Formula	Space group	System	experimental value	Theory	Result
hexagonal Ga$_{2}$TeSe	P6$_{3}$mc, hexagonal	(0001) in-plane biaxial strain of -1.5%	-	PBE+D3(BJ)	lattice constant a 3.875 Å; lattice constant c 16.40 Å; density 5.390 g/cm³; mean distance to the nearest neighbour 2.502 Å; shortest distance from Se to its first shell of neighbours 2.511 Å; longest distance from Se to its first shell of neighbours 2.511 Å
LaNdCuO4	I4mm	-	-	PBEsol	lattice constant a 3.928 Å; lattice constant c 12.07 Å; density 7.321 g/cm³; mean distance to the nearest neighbour 2.162 Å
Ca2ScNbO6	P4/mmm	-	-	PBEsol	lattice constant a 3.984 Å; lattice constant c 8.027 Å; density 4.092 g/cm³; mean distance to the nearest neighbour 2.099 Å; shortest distance from Sc to its first shell of neighbours 1.992 Å; longest distance from Sc to its first shell of neighbours 2.077 Å
BaCO3	R3m	-	BaCO3 (Pnma): density 4.3 g/cm³ (288 K)	PBE	lattice constant a 5.395 Å; lattice constant c 9.444 Å; density 4.130 g/cm³; mean distance to the nearest neighbour 1.595 Å
orthorhombic TaWN$_{2}$	Pmm2, orthorhombic	(010) in-plane biaxial strain of +3%	-	PBE	lattice constant a 2.980 Å; lattice constant b 2.870 Å; lattice constant c 5.192 Å; density 14.69 g/cm³; mean distance to the nearest neighbour 2.240 Å; shortest distance from Ta to its first shell of neighbours 2.245 Å
PbSi4CGe4	R3m	at 2 GPa	-	rev-vdW-DF2	lattice constant a 3.527 Å; lattice constant c 56.25 Å; density 5.114 g/cm³; mean distance to the nearest neighbour 2.292 Å; shortest distance from Pb to its first shell of neighbours 2.476 Å; longest distance from Pb to its first shell of neighbours 2.476 Å
monoclinic AuHgPbP$_{2}$	Cm, monoclinic	-	-	PBEsol	lattice constant a 11.24 Å; lattice constant b 3.233 Å; lattice constant c 12.55 Å; density 10.13 g/cm³; mean distance to the nearest neighbour 2.493 Å; β of the conventional cell 106.6 °
CuFeC2O6	R-3	-0.75% biaxial strain in the (0001) plane	-	PBE	lattice constant a 4.679 Å; lattice constant c 15.46 Å; density 4.069 g/cm³; mean distance to the nearest neighbour 1.464 Å; shortest distance from Fe to its first shell of neighbours 2.082 Å; longest distance from Fe to its first shell of neighbours 2.082 Å